ordered Cd0.2Hg0.2Zn0.6Te [Cm, #8]
functional: Stillinger-Weber (force field)
volume: 30.4 Å3/atom